| Formula | Symmetry | Case | Method | Remark | Result |
|---|---|---|---|---|---|
| NiAs-type BaO | P63/mmc | at 12 GPa | DFT-LDA | - | V/N 17.2 Å³/atom |
| Be3Cd2Se5 | I-4m2, no. 119 | - | GGA-PBEsol | - | CBM effective mass 0.15 m_0 |
| Pb4As2O | I4mm, no. 107 | - | MACE-MPA-0 (machine-learned potential) | - | V/N 26.6 Å³/atom |
| Sn4Ge2Se3Te3 | P2/m, no. 10 | under biaxial strain of -0.5% in the (001) plane | r²SCAN | - | calculated electronic band gap 0.00 eV |
| In2Zr2C | R-3m, no. 166 | - | AM05 | - | density of states within about 0.2 eV of the Fermi energy 0.465 states/eV per atom |
| TiZr3S8 | Cmmm, no. 65 | - | GGA-PBEsol | doubtful: the gap is so narrow that the bands may be crossed or inverted | calculated lowest direct bandgap 0.181 eV |
| Cu2CoCl4 | I-42m | - | GGA-PBEsol | - | net magnetization 0.43 Bohr magnetons per atom |
| Co2NiIn3 | I4/mmm | I4/mmm order with 56% unlike pairs | GGA-PBEsol | - | density of states within about 0.4 eV of the Fermi energy 0.719 states/eV per atom; spin polarization near EF -16.07 %; largest on-site spin moment 0.664 μ_B; energy relative to the ordered P4/mmm structure 2.935 meV/atom |